Relaxed structures from a DFT study of N on O's site near the interface of amorphous Al2O3 on amorphous InGaZn4O7

They can include metastable forms and reference structures, such as a clean host or a free molecule. Learned potentials proposed many of the starting structures, and made any amorphous part.

A periodic cell (Al104Ga22In22NO309Zn88, charge -1), relaxed in HSE06:
546
Lattice="11 11 0 -11 11 0 0 0 25.5228" pbc="T T T"
Zn 3.569 4.395 0.036
Al -7.38 12.347 0.028
Al 3.618 12.348 0.022
Zn 3.564 15.395 0.035
Zn 0.557 1.34 0.189
O -2.439 7.759 0.161
Zn 0.557 12.342 0.192
O -5.481 14.891 0.164
O 5.515 14.888 0.159
O -2.439 18.757 0.159
Al -0.31 4.587 0.328
Al -0.312 15.588 0.329
Zn 2.231 6.985 0.369
Zn -0.484 7.907 0.425
Zn -5.913 8.633 0.358
Zn 5.087 8.63 0.358
Zn 2.228 17.985 0.371
Zn -0.485 18.91 0.43
Ga -4.357 11.498 0.496
Ga 6.643 11.495 0.492
O -3.997 9.729 0.558
O 7.004 9.728 0.555
In -3.426 5.824 0.659
In -3.429 16.82 0.663
O -7.799 8.844 0.765
O 3.2 8.845 0.76
O 2.994 5.615 1.418
O -4.993 7.202 1.408
O 6.006 7.2 1.408
Zn -2.382 13.289 1.419
Zn 8.618 13.287 1.416
O 2.992 16.615 1.418
O -7.041 12.859 1.685
O 3.953 12.86 1.681
O -0.566 1.552 1.823
O -0.568 12.553 1.825
O -3.229 3.977 2.052
O -0.132 4.479 2.112
O 0.87 7.601 2.087
In 7.749 8.45 2.093
In -3.256 8.452 2.097
O -4.134 12.358 2.101
O 6.864 12.362 2.094
O -3.229 14.973 2.061
O -0.132 15.479 2.112
O 0.869 18.602 2.092
In -5.284 14.195 2.265
In 5.716 14.198 2.253
Zn 4.46 6.521 2.377
Zn 4.457 17.528 2.373
O -2.353 6.584 2.539
O -2.36 17.579 2.537
Zn 1.364 5.7 2.571
Zn -8.632 8.909 2.613
Zn 2.367 8.914 2.608
Zn 1.362 16.701 2.574
Zn -0.264 10.891 2.804
Zn 10.745 10.891 2.802
O -1.468 9.362 2.926
O -1.459 20.363 2.917
O -9.31 10.691 2.994
O 1.683 10.694 2.986
Ga -7.947 11.962 3.043
Ga 3.049 11.962 3.042
Zn 0.336 2.79 3.15
Zn 0.333 13.791 3.152
O 4.861 4.87 3.304
O 4.868 15.879 3.296
Zn -0.515 7.7 3.533
Zn -0.508 18.708 3.548
In -2.064 4.821 3.629
O -7.21 7.915 3.618
O 3.791 7.917 3.609
O -4.053 9.579 3.617
O 6.953 9.59 3.602
In -2.061 15.823 3.636
O 2.181 2.454 3.785
O -6.599 11.019 3.841
O 4.395 11.02 3.839
Zn 6.292 11.65 3.846
O 2.178 13.454 3.785
Zn -4.698 11.65 3.857
O 5.543 13.555 4.346
O 1.958 5.463 4.441
Zn -5.715 8.94 4.439
Zn 5.302 8.926 4.426
O -5.446 13.547 4.361
O 1.966 16.46 4.441
Ga -2.374 10.005 4.573
Ga 8.631 10.015 4.558
In 3.444 14.853 4.631
O -0.799 3.382 4.679
In 3.432 3.857 4.651
O -0.793 14.386 4.685
Zn -5.253 5.712 4.826
O -0.747 11.156 4.775
O 10.268 11.154 4.775
Zn -5.247 16.701 4.832
O 0.9 8.367 4.859
O 0.909 19.363 4.875
O -1.037 6.282 5.003
O -1.025 17.283 5.001
Zn 2.595 7.325 5.064
Zn 2.6 18.316 5.08
O -3.426 5.018 5.272
Zn -10.052 10.289 5.309
Zn 0.935 10.295 5.307
O 7.673 11.436 5.323
O -3.417 16.02 5.282
O -3.338 11.414 5.351
O 6.332 7.363 5.53
O -4.674 7.364 5.554
In 0.384 4.817 5.727
O -2.086 8.601 5.726
Zn 4.241 11.434 5.734
Zn -6.751 11.464 5.726
In 0.392 15.822 5.731
O -2.077 19.608 5.702
Ga -2.899 6.856 5.891
Zn -1.591 12.548 5.928
Zn 9.416 12.553 5.918
Ga -2.896 17.864 5.889
O -6.356 15.634 6.094
O 4.64 15.637 6.083
O -5.912 9.741 6.196
O 5.131 9.741 6.176
O -8.598 11.214 6.209
O 2.391 11.219 6.203
In -4.562 14.216 6.2
In 6.438 14.214 6.181
In -0.291 7.896 6.59
In -0.296 18.899 6.608
O 1.807 3.575 6.655
O 1.816 14.589 6.671
O 3.222 7.754 6.833
Zn -4.374 10.812 6.917
Zn 6.646 10.835 6.896
O 3.239 18.733 6.851
Zn 1.522 1.657 7.041
O -5.642 12.456 7.015
O 5.358 12.463 6.999
Zn 1.532 12.669 7.04
O 8.179 13.448 7.141
Zn -5.677 8.138 7.239
Zn 5.295 8.148 7.224
O -2.824 13.442 7.151
O 0.55 6.142 7.41
O 0.666 9.507 7.405
O 0.569 17.142 7.423
O 0.705 20.483 7.434
Zn -8.236 9.585 7.456
Zn 2.706 9.581 7.48
O -0.304 1.468 7.583
O -0.296 12.482 7.582
O -2.261 6.918 7.706
O -2.215 17.953 7.69
Zn 4.703 5.141 7.991
Zn 4.689 16.117 7.971
Zn 2.337 6.768 8.22
O 6.257 15.041 8.188
O -4.737 15.053 8.202
Zn 2.327 17.784 8.24
O -4.229 9.639 8.445
Zn -1.293 2.856 8.549
Ga 1.978 3.831 8.519
O -5.392 6.756 8.536
O 5.632 6.793 8.511
O 6.798 9.73 8.454
Zn -1.292 13.862 8.543
Ga 1.977 14.842 8.528
Zn 0.029 10.845 8.643
Zn -6.761 12.18 8.584
Zn 4.244 12.176 8.572
Zn 0.036 21.832 8.644
Zn -3.687 5.625 8.836
Zn -3.994 13.389 8.837
Zn 6.999 13.366 8.81
O -7.161 10.293 8.922
O 3.807 10.313 8.888
O -8.449 13.109 8.877
O 2.566 13.127 8.888
Zn -3.69 16.641 8.878
Zn -0.738 5.709 8.968
Zn -0.74 16.718 8.979
O 3.106 5.13 9.074
In -2.665 8.506 9.139
In 8.319 8.541 9.116
O 3.125 16.126 9.116
O -2.208 4.47 9.342
O -2.201 15.466 9.336
O 0.399 3.995 9.416
O 0.411 15.006 9.434
O -1.487 10.116 9.693
O 9.52 10.127 9.705
O 2.278 7.808 9.782
O -5.304 12.379 9.928
O 5.683 12.408 9.932
O 2.369 18.739 9.859
Zn -5.282 10.238 10.095
Zn 5.735 10.24 10.109
O -2.403 13.03 10.079
O 8.571 13.047 10.078
O -9.817 10.951 10.239
O 1.175 10.964 10.236
O -0.552 7.124 10.268
O -0.515 18.107 10.293
O -3.454 7.085 10.411
Zn 5.511 7.189 10.445
Zn -5.461 7.271 10.402
O -3.413 18.107 10.373
In -8.139 9.608 10.697
In 2.88 9.613 10.689
Ga -2.42 11.36 10.823
Ga 8.595 11.382 10.838
In -8.86 12.676 10.975
In 2.143 12.688 10.966
Ga -2.572 3.675 11.115
Ga 1.104 7.263 11.05
Ga -2.554 14.661 11.121
Ga 1.117 18.255 11.083
O -6.223 8.839 11.241
O 4.784 8.895 11.201
Zn 3.485 16.1 11.242
Zn 3.543 5.087 11.324
Zn 0.418 4.4 11.386
Zn -0.193 9.954 11.383
O -3.803 10.369 11.373
O 7.199 10.427 11.4
Ga -5.595 13.45 11.394
Ga 5.402 13.465 11.399
O -4.358 14.816 11.359
O 6.61 14.885 11.365
Zn 0.421 15.397 11.4
Zn -0.208 20.951 11.396
O -7.311 14.126 11.462
O 3.703 14.18 11.489
Zn -2.006 6.952 11.73
Zn -2.018 17.959 11.732
O -7.531 11.297 11.838
O 3.46 11.329 11.834
O -1.387 15.919 11.845
O -1.398 4.926 11.851
O -6.041 6.141 11.952
N 4.957 6.138 11.966
O 1.212 8.808 12.041
O 1.68 5.777 12.057
O 1.729 16.762 12.067
O 1.219 19.811 12.052
O 0.741 2.661 12.164
O -1.194 11.393 12.173
O 9.847 11.444 12.158
O 0.733 13.643 12.156
O -1.582 19.665 12.648
O -1.575 8.632 12.669
Zn -4.521 5.288 12.791
Zn -4.563 16.314 12.78
O -2.537 2.618 12.894
O -2.501 13.618 12.915
Zn 4.742 7.768 12.967
Zn -6.258 7.852 12.983
Zn -3.225 9.581 13.039
Zn 7.735 9.572 13.034
Ga -0.797 1.984 13.133
O -5.359 12.615 13.138
O 5.618 12.64 13.142
Ga -0.79 12.937 13.113
Al -6.88 11.543 13.427
Al 4.104 11.54 13.43
O -2.998 6.235 13.624
O -2.967 17.234 13.623
Zn 0.061 8.576 13.696
Zn 0.03 19.588 13.696
Zn -1.315 5.303 13.803
Zn -1.326 16.272 13.799
O 2.984 7.568 13.907
O 3.023 18.539 13.895
Al 2.029 6.087 14.018
Al 2.019 17.077 14.049
Zn 1.583 2.704 14.147
O -4.655 8.332 14.108
O 6.374 8.351 14.123
Ga -3.868 13.408 14.117
Ga 7.119 13.406 14.121
Zn 4.316 14.25 14.101
Zn -6.667 14.283 14.077
O 2.73 4.44 14.243
Zn 1.562 13.714 14.159
O 2.744 15.44 14.25
O 0.245 17.688 14.242
O 0.241 6.668 14.267
O -7.793 12.686 14.292
O 3.179 12.672 14.303
O 0.204 1.266 14.442
O -0.465 3.742 14.401
O -6.77 9.996 14.35
O 4.236 10.008 14.36
O 0.192 12.262 14.447
O -0.397 14.772 14.41
O -4.779 15.044 14.361
O 6.193 15.06 14.353
O -3.772 10.633 14.623
O 7.221 10.669 14.619
O 1.247 20.641 14.85
O 1.248 9.65 14.859
Al -3.437 7.316 14.979
Al -8.137 8.929 14.953
Al 2.868 8.945 14.962
Al -3.411 18.315 14.968
Al -5.205 9.766 15.255
Al 5.807 9.768 15.251
Al -10.623 11.013 15.57
Al 0.374 11.014 15.58
O -3.19 12.881 15.784
O 7.806 12.9 15.784
O -1.994 7.843 15.87
O -1.945 18.838 15.852
O 4.368 5.691 16.021
O 1.865 6.019 16.023
O -1.276 10.428 15.981
O 9.722 10.437 15.975
Al -2.867 11.176 15.999
Al 8.132 11.192 15.995
O 4.348 16.692 16.026
O 1.827 17.014 16.007
Al -0.232 3.779 16.114
Al 0.236 6.701 16.083
Al -0.216 14.804 16.128
Al -5.086 15.777 16.054
Al 5.899 15.776 16.066
Al 0.191 17.725 16.06
Al 2.983 4.437 16.153
O -4.195 6.377 16.235
O -6.409 14.248 16.168
O 4.598 14.249 16.18
Al 2.97 15.441 16.162
O -4.157 17.378 16.241
O 1.5 3.269 16.27
O 1.51 14.268 16.284
O -0.877 5.429 16.602
O -7.818 8.418 16.599
O 3.188 8.43 16.608
O -5.663 11.17 16.56
O 5.339 11.175 16.57
O -0.892 16.44 16.606
O -4.67 8.896 16.706
O 6.359 8.909 16.71
O -3.596 4.167 16.988
Al -1.267 8.963 16.975
O -3.6 15.161 16.988
Al -1.262 19.976 16.974
O 0.334 8.19 17.077
O -10.082 11.55 17.073
O 0.912 11.552 17.083
Al -6.154 12.788 17.113
Al 4.846 12.786 17.128
O 0.337 19.202 17.078
O -1.137 13.896 17.25
O -1.144 2.888 17.255
Al 3.499 6.496 17.396
Al 3.505 17.497 17.412
Al 1.627 2.012 17.536
Al -2.439 5.375 17.545
Al 1.625 13.011 17.548
Al -3.026 13.548 17.522
Al 7.969 13.548 17.532
Al -2.461 16.386 17.537
O -3.265 10.987 17.738
O 7.741 11.012 17.738
Al -4.583 7.455 17.793
Al 6.417 7.465 17.795
Al 1.926 8.656 17.839
Al 1.925 19.657 17.836
O 3.082 4.726 17.942
O -7.708 12.538 17.947
O 3.072 15.735 17.948
Al -4.925 10.24 17.977
Al 6.083 10.249 17.98
O 3.291 12.538 17.957
O -4.826 13.336 18.211
O 6.175 13.345 18.219
O -5.983 6.568 18.445
O 5.013 6.579 18.438
O -3.221 6.598 18.569
O 2.413 7.195 18.629
O -3.228 17.605 18.579
O 2.418 18.202 18.633
O -1.505 9.432 18.676
O -1.511 20.436 18.675
O -8.784 10.038 18.847
O 1.099 2.945 18.934
O 2.215 10.036 18.851
O 1.097 13.949 18.943
Al -0.797 3.08 19.104
O -1.827 4.582 19.103
O -5.005 8.821 19.086
O 5.993 8.829 19.086
O -2.201 12.894 19.075
O 8.796 12.903 19.091
Al -0.803 14.084 19.1
O -1.839 15.581 19.097
Al -2.06 11.135 19.235
Al 8.941 11.143 19.239
O -5.915 11.127 19.325
O 5.088 11.135 19.329
Al -7.673 11.343 19.253
Al 3.329 11.339 19.257
Al 2.514 4.188 19.49
Al 2.511 15.191 19.499
Al -5.261 14.1 19.718
Al 5.742 14.103 19.728
O -4.549 4.697 20.061
O 1.139 5.294 20.075
Al -5.811 5.935 20.081
Al 5.188 5.936 20.07
Al -0.99 8.508 20.07
O -7.055 14.106 20.11
O 3.948 14.112 20.114
O -4.555 15.694 20.053
O 1.136 16.301 20.077
Al -2.822 16.631 20.149
Al -0.993 19.508 20.066
Al -2.82 5.631 20.15
O 0.734 8.412 20.162
O 0.733 19.415 20.158
Al 2.032 6.958 20.335
O -0.324 11.254 20.269
O 10.676 11.255 20.267
Al 2.028 17.963 20.338
Al -9.82 10.149 20.427
Al 1.18 10.148 20.43
O -1.67 7.004 20.466
O -1.664 18 20.465
O 3.573 5.576 20.638
Al -5.951 8.642 20.57
Al 5.05 8.641 20.569
O -3.239 10.814 20.559
O 7.76 10.814 20.56
O 3.571 16.579 20.641
O -8.552 11.421 20.793
O 2.449 11.42 20.796
O -0.468 3.03 20.944
Al -4.893 11.343 20.851
Al 6.108 11.345 20.858
O -0.478 14.034 20.942
O -7.678 8.332 20.979
O 3.323 8.328 20.977
O -5.093 13.065 21.143
O -5.143 7.156 21.193
O 5.858 7.154 21.188
O 5.907 13.068 21.151
Al 0.573 4.36 21.423
Al 0.565 15.362 21.422
O -1.478 9.191 21.648
O -1.479 20.19 21.645
Al -0.252 1.43 21.668
O -5.694 9.988 21.657
O 5.304 9.986 21.657
Al -0.256 12.433 21.665
Al -6.736 13.629 21.846
Al 4.262 13.629 21.849
O 2.189 3.762 22.041
O -2.625 5.55 22.021
O 2.183 14.766 22.039
O -2.628 16.551 22.02
O 1.841 6.637 22.137
O 1.84 17.642 22.139
Al -1.971 7.297 22.189
Al -2.589 10.493 22.226
Al 8.411 10.491 22.225
Al -1.97 18.298 22.186
O -10.053 10.081 22.364
O 0.948 10.08 22.367
Al 3.285 5.331 22.504
O -1.762 12.132 22.527
O 9.239 12.131 22.526
Al 3.281 16.333 22.506
Al -8.651 11.323 22.584
Al 2.347 11.324 22.586
Al -8.014 8.063 22.746
Al 2.987 8.061 22.744
O -7.038 12.148 22.77
O 3.959 12.148 22.773
O -6.284 15.076 22.819
O 4.714 15.079 22.819
O 1.069 1.623 22.928
O 1.066 12.626 22.924
O -0.214 4.815 22.959
O -3.365 7.932 23.006
O 7.635 7.933 23.002
O -4.158 11.323 22.995
O 6.842 11.322 22.992
O -0.217 15.817 22.96
Al -5.022 7.213 23.08
Al 5.98 7.211 23.076
O -6.784 6.819 23.162
O 4.218 6.817 23.159
Al -2.044 4.587 23.338
O -0.559 7.491 23.265
Al -2.048 15.59 23.34
O -0.56 18.493 23.265
Al -0.383 9.307 23.367
Al -5.929 10.565 23.378
Al 5.069 10.561 23.378
O -3.443 14.381 23.399
O 7.557 14.381 23.398
Al -0.382 20.307 23.367
O -7.738 9.843 23.475
O 3.262 9.84 23.473
Al -3.099 12.661 23.547
Al 7.9 12.661 23.544
Al 0.825 6.356 23.649
Al 0.823 17.358 23.651
Al 1.648 3.269 23.767
Al 1.643 14.27 23.765
O -2.034 9.947 23.89
O 8.966 9.945 23.889
Al -4.957 15.217 24.001
Al 6.043 15.217 23.999
O 2.278 5.089 24.081
O -5.245 8.864 24.078
O 5.755 8.862 24.077
O 2.274 16.091 24.081
O -4.458 5.876 24.209
O 1.943 7.865 24.21
O -4.456 16.876 24.207
O 1.942 18.868 24.213
Al -3.3 8.89 24.544
Al 7.7 8.888 24.543
O -7.983 13.739 24.758
O 3.014 13.741 24.754
Al -8.88 9.571 24.991
Al 2.119 9.57 24.987
O 0.395 3.166 25.092
O -1.922 4.744 25.118
O 0.3 9.53 25.075
O -5.952 11.41 25.074
O 5.047 11.409 25.072
O 0.392 14.167 25.092
O -1.924 15.744 25.12
O 0.3 20.533 25.076
O -2.986 12.475 25.269
O 8.015 12.473 25.265
O 0.345 6.154 25.414
O 0.342 17.156 25.416
O -8.826 11.324 25.468
O 2.171 11.325 25.457
